TiRh (P-6m2, No. 187); revPBE; density of states within about 0.2 eV of the Fermi level: 1.455 states/eV per atom; mean Fermi velocity: 2.670 10⁵ m/s
CuSnO2 (P4mm, No. 99); rev-vdW-DF2 (remark: doubtful); density of states within about 0.2 eV of the Fermi level: 0.409 states/eV per atom; mean Fermi velocity: 3.449 10⁵ m/s
HgGeSb2 (R3m), (11-20) surface, 9.0 Å film; DFT (LDA) (remark: doubtful); density of states within about 0.2 eV of the Fermi level: 0.206 states/eV per atom
Pt2Pd3 (001) surface (Immm, No. 71), slab thickness = 13.9 Å; DFT-PBE; density of states within about 0.2 eV of the Fermi level: 2.085 states/eV per atom
CSi3 (P3m1, No. 156); r²SCAN+rVV10; density of states within about 0.2 eV of the Fermi level: 0.185 states/eV per atom; mean Fermi velocity: 4.751 10⁵ m/s
AuLiGa (F-43m, No. 216); DFT-PBEsol; density of states within about 0.2 eV of the Fermi level: 0.428 states/eV per atom; mean Fermi velocity: 8.776 10⁵ m/s
ZrTiSi4 (Amm2), (010) surface, 3.6 Å film; DFT (LDA); density of states within about 0.2 eV of the Fermi level: 1.005 states/eV per atom
L11 PtPd (11-20) surface (R-3m, No. 166), slab thickness = 9.8 Å; DFT-PBE; density of states within about 0.2 eV of the Fermi level: 2.006 states/eV per atom
HfZr2N3 (10-10) surface (P-3m1, No. 164), slab thickness = 8.3 Å; DFT-PBE; density of states within about 0.2 eV of the Fermi level: 0.472 states/eV per atom
titanium monosilicide (TiSi), (010) slab, thickness ~8 Å, Ta replacing the outermost Ti atoms; DFT-r2SCAN; density of states within about 0.2 eV of the Fermi level: 0.630 states/eV per atom
orthorhombic tungsten phosphide (100) surface, slab thickness = 5.7 Å; DFT (LDA); density of states within about 0.2 eV of the Fermi level: 0.538 states/eV per atom
VTaC2 (10-10) surface (R-3m, No. 166), slab thickness = 4.4 Å; DFT-PBE; density of states within about 0.2 eV of the Fermi level: 0.581 states/eV per atom
HgIn (R-3m), (11-20) surface, 7.4 Å film; DFT-PBE; density of states within about 0.2 eV of the Fermi level: 0.474 states/eV per atom
AlB2-type ThAl2; DFT-r2SCAN; density of states within about 0.2 eV of the Fermi level: 0.205 states/eV per atom; mean Fermi velocity: 4.432 10⁵ m/s
NbS2 (R-3m), sheet, 2 layers; PBE+D3(BJ); density of states within about 0.2 eV of the Fermi level: 0.582 states/eV per atom
Pd (Fm-3m); DFT-PBE; density of states within about 0.2 eV of the Fermi level: 2.128 states/eV per atom; mean Fermi velocity: 2.929 10⁵ m/s
bcc Fe (Im-3m), (001) surface, 5.7 Å film; DFT (LDA); density of states within about 0.2 eV of the Fermi level: 1.512 states/eV per atom; spin polarisation near the Fermi level: -67.69 %; largest spin moment on one atom: 3.028 μB
hafnium carbide (HfC), (001) slab, thickness ~12 Å, Nb replacing the outermost Hf atoms; DFT-PBE; density of states within about 0.2 eV of the Fermi level: 0.170 states/eV per atom
CrMnAs2 (010) surface (Pmc21, No. 26), slab thickness = 6.1 Å; DFT (LDA); density of states within about 0.2 eV of the Fermi level: 0.683 states/eV per atom; spin polarisation near the Fermi level: 0.03 %; largest spin moment on one atom: 3.281 μB
Ag (Fm-3m), (110) surface, 5.7 Å film; DFT-PBE (remark: doubtful); density of states within about 0.2 eV of the Fermi level: 0.306 states/eV per atom
TaZrN (100) surface (P4/nmm, No. 129), slab thickness = 6.2 Å; DFT-PBEsol; density of states within about 0.2 eV of the Fermi level: 1.042 states/eV per atom
CoCu (11-20) surface (P-6m2, No. 187), slab thickness = 7.4 Å; WC; density of states within about 0.2 eV of the Fermi level: 1.099 states/eV per atom; spin polarisation near the Fermi level: -72.52 %; largest spin moment on one atom: 1.818 μB
vanadium disulfide (VS2) (P42/mnm, No. 136); DFT-PBE; density of states within about 0.2 eV of the Fermi level: 0.781 states/eV per atom
W3GeSi5 (010) surface (Fmm2, No. 42), slab thickness = 13.8 Å; DFT (LDA); density of states within about 0.2 eV of the Fermi level: 0.499 states/eV per atom
VAl (P4/mmm, No. 123); DFT-PBEsol; density of states within about 0.2 eV of the Fermi level: 0.730 states/eV per atom; mean Fermi velocity: 3.544 10⁵ m/s
gamma-TiCu (100) surface, slab thickness = 6.3 Å; DFT-PBE; density of states within about 0.2 eV of the Fermi level: 1.107 states/eV per atom
Pt2GeSi (100) surface (Pmn21, No. 31), slab thickness = 3.6 Å; DFT-PBEsol (remark: doubtful); density of states within about 0.2 eV of the Fermi level: 0.471 states/eV per atom
Ru3Rh (Cmcm, No. 63); DFT (LDA); density of states within about 0.2 eV of the Fermi level: 1.047 states/eV per atom
aluminum antimonide (AlSb) (Cmcm, No. 63), (110) facet, slab thickness = 12.5 Å; DFT (LDA); density of states within about 0.2 eV of the Fermi level: 0.447 states/eV per atom
CaBi2 (Cmcm), (010) surface, 8.4 Å film; DFT-PBE (remark: doubtful); density of states within about 0.2 eV of the Fermi level: 0.278 states/eV per atom
AuIn2, (111) slab, thickness ~11 Å, Sn replacing the outermost In atoms; DFT-r2SCAN (remark: doubtful); density of states within about 0.2 eV of the Fermi level: 0.385 states/eV per atom
AuInSn (11-20) surface (P3m1, No. 156), slab thickness = 5.6 Å; DFT-PBE; density of states within about 0.2 eV of the Fermi level: 0.592 states/eV per atom